Si3GeO8 (space group C2) was studied in HSE (remark: doubtful: it includes the strain energy of another functional's geometry), where its mixing energy relative to SiO2 and GeO2 in the P41212 structure equals 4.820 meV atom⁻¹.

Within GGA-PBEsol, SiGe3O8 (space group C2, monoclinic) is found to have a mixing energy relative to SiO2 and GeO2 in the P41212 structure of 7.204 meV atom⁻¹.